{"compound": "reaction Zr(CH3)CpCl2* + H* → ZrCpCl2* + CH4* on Al-terminated D023-ZrAl3(110)", "method": "rev-vdW-DF2", "breaking Zr-C bond distance at the TS [Å]": 2.51, "d_TS(C-H), forming bond [Å]": 1.49, "magnitude of the TS imaginary frequency with the slab atoms held fixed [1/cm]": 899, "net QTAIM charge on the adsorbate in the transition state [e]": -1.16, "ZPVE correction to the forward barrier height [eV]": 0.02}